First-principles data

Compound; Symmetry; Method; Result
spinel zinc thioaluminate; -; r2SCAN+rVV10; bulk modulus 97 GPa
hollandite-type manganese dioxide; -; r2SCAN+U; net moment 0.0 μB per atom
MgGe4V2O12; P1; r2SCAN+U; energy of formation -2.2 eV per atom
ScTaC; Pmmn; r²SCAN; "density 8.53 g/cm³; energy above competing phases 6 meV/atom; cohesive energy 7.17 eV/atom; states at Fermi level 0.30 per eV per atom"